Compound & Space group & Theory & Volume [Å³/atom] \\
\hline
cubic RuAl12 & Im-3 & r²SCAN & 16 \\
monoclinic La5As4Te & C2/m & r²SCAN+rVV10 & 30 \\